An In atom (with a share of the trapped electrons; neighbours O at 2.10, 2.19, 2.19 and 2.20 Å; nearest metal In at 2.80 Å; 3.04 Å from the defect) at interstitial H (charge -1; as a hydroxyl; nearest metals Zn at 2.5 Å, In at 2.7 Å, Ga at 2.9 Å, In at 3.0 Å and In at 3.0 Å) in amorphous InGaZnO4 (cooled at 270 K/ps) was studied in r²SCAN ΔSCF (remark: not checked against measurements; a learned potential made the glass; it may ionize in a larger cell; metals trap two of the electrons, and in HSE06 such forms are almost never as stable as charge +1; without the cell's charged background, about 0.2 eV higher per unit of positive charge), where its core-level In 3d binding-energy shift (relative to its element's mean in the defect-free film) equals -0.76 eV.